Crystal & Space group & Case & Theory & Remark & Result \\
\hline
tetragonal Sr$_2$Rh$_4$ZnSn$_3$ & P$\bar{4}$m2 & neutral antisite Zn on the Sn sublattice (4-fold site), 30-atom cell & WC & - & D(E) averaged from about 0.4 eV below to about 0.4 eV above E$_F$ 0.459 states/eV per atom \\
rhombohedral NiCu$_3$ & R$\bar{3}$m & - & PBEsol & - & D(E) averaged from about 0.4 eV below to about 0.4 eV above E$_F$ 0.642 states/eV per atom \\
tetragonal Ba$_2$CaAu & P4/mmm & Zn on the Au site, 1 in 8 & r²SCAN & - & D(E) averaged from about 0.4 eV below to about 0.4 eV above E$_F$ 0.982 states/eV per atom \\
hexagonal Ti$_3$Pd$_3$Si$_2$Ge & P$\bar{6}$ & - & mBEEF & - & D(E) averaged from about 0.4 eV below to about 0.4 eV above E$_F$ 0.571 states/eV per atom; energy relative to the composition-weighted average of TiPdGe and TiPdSi in their P$\bar{6}$2m forms -4.316 meV/atom \\
rhombohedral SnGe & R3m & neutral Ge self-interstitial, 32-atom cell & vdW-DF2 & - & D(E) averaged from about 0.4 eV below to about 0.4 eV above E$_F$ 0.170 states/eV per atom \\
triclinic Na$_2$TiNi$_2$S$_4$ & P$\bar{1}$ & Co on the Ni site, 1 in 6 & HSE06 & - & D(E) averaged from about 0.4 eV below to about 0.4 eV above E$_F$ 0.003 states/eV per atom; M$_{tot}$ per cell 7 μB; largest single-site spin moment (m$_{max}$) 2.490 μB \\
tetragonal WZnAl$_2$ & I$\bar{4}$m2 & Ta on the W site, 1 in 9 & r²SCAN+D3(BJ)-ATM & - & D(E) averaged from about 0.4 eV below to about 0.4 eV above E$_F$ 0.201 states/eV per atom \\
cubic PdAl$_2$ & Fm$\bar{3}$m & - & r²SCAN+rVV10 & doubtful & D(E) averaged from about 0.4 eV below to about 0.4 eV above E$_F$ 0.329 states/eV per atom \\
orthorhombic Ca$_5$Zn$_3$ & Fmmm & Ag on the Zn site (site 2 of 3), 1 in 12 & TASK & - & D(E) averaged from about 0.4 eV below to about 0.4 eV above E$_F$ 0.706 states/eV per atom \\
Y2Rh5As2 & P4/mmm & Ag substituting for Rh (14-fold site), 1 in 20 & N12 & - & D(E) averaged from about 0.4 eV below to about 0.4 eV above E$_F$ 0.493 states/eV per atom \\
cubic ScFe$_4$Ga & F$\bar{4}$3m & - & r²SCAN+rVV10 & - & D(E) averaged from about 0.4 eV below to about 0.4 eV above E$_F$ 0.773 states/eV per atom; spin polarization near E$_F$ -35.47 %; largest single-site spin moment (m$_{max}$) 2.553 μB \\
tetragonal CaIr$_2$Ge$_2$ & I4/mmm & neutral Ar at an interstitial site, 25-atom cell & mBEEF & - & D(E) averaged from about 0.4 eV below to about 0.4 eV above E$_F$ 0.279 states/eV per atom \\
monoclinic Pd$_4$BiP & Cm & - & r²SCAN & - & D(E) averaged from about 0.4 eV below to about 0.4 eV above E$_F$ 0.361 states/eV per atom \\
orthorhombic Hf$_2$MoZn$_2$ & Cmmm & - & HSE06 & - & D(E) averaged from about 0.4 eV below to about 0.4 eV above E$_F$ 0.518 states/eV per atom \\
rhombohedral MgHf$_2$Rh$_4$Zn & R$\bar{3}$m & neutral antisite Rh on the Zn sublattice, 32-atom cell & r²SCAN & doubtful & D(E) averaged from about 0.4 eV below to about 0.4 eV above E$_F$ 0.350 states/eV per atom \\
orthorhombic TaVSi & Pnma & - & HSE06 & - & D(E) averaged from about 0.4 eV below to about 0.4 eV above E$_F$ 0.300 states/eV per atom \\
CsCl-type PdIn & - & Rh on the In site, 12.5% Rh & PBEsol & - & D(E) averaged from about 0.4 eV below to about 0.4 eV above E$_F$ 0.404 states/eV per atom \\
monoclinic MgAg$_5$Ga$_6$ & C2/m & - & r²SCAN+SOC & - & D(E) averaged from about 0.4 eV below to about 0.4 eV above E$_F$ 0.318 states/eV per atom \\
A15 Mo$_3$Ge & Pm$\bar{3}$n & Nb on the Ge site, 12.5% Nb & PBEsol & - & D(E) averaged from about 0.4 eV below to about 0.4 eV above E$_F$ 0.564 states/eV per atom \\
La3Pd4Ge4 & C2/m & Si substituting for Ge (5-fold site), 1 in 12 & rev-vdW-DF2 & - & D(E) averaged from about 0.4 eV below to about 0.4 eV above E$_F$ 0.658 states/eV per atom \\
A15 V$_3$Au & Pm$\bar{3}$n & Ta on the Au site, 1 in 8 & r²SCAN+SOC & - & D(E) averaged from about 0.4 eV below to about 0.4 eV above E$_F$ 1.225 states/eV per atom \\
Hf6CuGa2 & P-62m & - & rev-vdW-DF2 & - & D(E) averaged from about 0.4 eV below to about 0.4 eV above E$_F$ 0.934 states/eV per atom \\
Ag3ZnIn3 & P63/mmc & Ga substituting for Zn, 1 in 4 & LDA & - & D(E) averaged from about 0.4 eV below to about 0.4 eV above E$_F$ 0.341 states/eV per atom \\
monoclinic SnSi$_3$ & Pm & - & r²SCAN & - & D(E) averaged from about 0.4 eV below to about 0.4 eV above E$_F$ 0.102 states/eV per atom \\
trigonal NbWV$_2$S$_8$ & P3m1 & Y on the Nb site, 1 in 4 & r²SCAN+D3(BJ) & - & D(E) averaged from about 0.4 eV below to about 0.4 eV above E$_F$ 0.275 states/eV per atom; spin polarization near E$_F$ -20.43 %; M$_{tot}$ per cell 7.761 μB; largest single-site spin moment (m$_{max}$) 1.005 μB \\
cubic CdSn$_3$Te$_4$ & Pm$\bar{3}$m & - & LAK & doubtful & D(E) averaged from about 0.4 eV below to about 0.4 eV above E$_F$ 0.139 states/eV per atom \\
tetragonal HfZr$_3$VN$_5$ & I4mm & neutral Zr-site vacancy (site 2 of 3), 50-atom cell & PBEsol & not the ground state & D(E) averaged from about 0.4 eV below to about 0.4 eV above E$_F$ 0.422 states/eV per atom; spin polarization near E$_F$ 9.84 %; M$_{tot}$ per cell 3.033 μB; largest single-site spin moment (m$_{max}$) 1.308 μB \\
monoclinic TaSe$_3$ (tantalum triselenide) & P2$_1$/m & Pt on the Ta site (site 2 of 2), 1 in 8 & HSE06 & - & D(E) averaged from about 0.4 eV below to about 0.4 eV above E$_F$ 0.229 states/eV per atom \\
trigonal HfMoN$_2$ & P312 & In on the Mo site (site 3 of 3), 1 in 9 & r²SCAN+SOC & - & D(E) averaged from about 0.4 eV below to about 0.4 eV above E$_F$ 0.320 states/eV per atom \\
monoclinic Ni$_4$Au$_2$Sn$_7$ & C2/m & - & PBEsol & - & D(E) averaged from about 0.4 eV below to about 0.4 eV above E$_F$ 0.380 states/eV per atom \\
monoclinic AgAu$_3$Cu$_2$Sn$_2$ & Pm & neutral Ag-site vacancy, 32-atom cell & PBEsol & - & D(E) averaged from about 0.4 eV below to about 0.4 eV above E$_F$ 0.345 states/eV per atom \\
trigonal Fe$_3$Co$_3$Ni$_4$ & P3m1 & - & HSEsol & - & D(E) averaged from about 0.4 eV below to about 0.4 eV above E$_F$ 0.459 states/eV per atom; spin polarization near E$_F$ -56.19 %; largest single-site spin moment (m$_{max}$) 3.055 μB \\